Calculated properties

1. 4H-CSi, substitutional lanthanum impurity at the carbon site, 4H structure, La displaced from the hexagonal carbon site on relaxation, defect charge +3: HSE06 hybrid DFT (remark: from a small supercell, whose images affect the defect strongly) lanthanum–silicon separation (3rd closest Si atom neighbouring La or its initial position) 2.71 angstrom, La–Si bond-stretching force constant (3rd closest Si atom among the neighbours of La and of its original site) 9.3 eV/Å², d(La–Si) for the 4th closest Si atom among the neighbours of La and of its initial site 2.81 angstrom, La–Si stretching force constant for the 4th nearest Si among the neighbors of La and of its initial site 7.6 eV/Å²